m-O₂Zr, Ta–vacancy defect pair (Ta_Zr–V_O), charge 0, spin 1/2, on the O site with 4 Zr at a mean 2.21 Å, about C1 symmetry, nucleus: Zr with 6 O at 2.08 to 2.22 Å, 3.34 Å from the atom with the most spin; DD-PBE0 on HSE06 geometries (remark: not checked against measurements); ⁹¹Zr quadrupole coupling constant C_Q -41.0 MHz
HfZrO4 (Pc), Si on Hf's site next to a vacancy of O, polar orthorhombic phase, Hf and Zr in alternate (001) planes, charge +1, spin 1/2, on the O site with 2 Hf and 2 Zr at a mean 2.19 Å, about C1 symmetry, nucleus: Zr with 6 O at 2.04 to 2.26 Å, 3.49 Å from the atom with the most spin; DD-PBE0 on HSE06 geometries (remark: not checked against measurements; this charge is never the stable one); ⁹¹Zr quadrupole coupling constant C_Q -53.1 MHz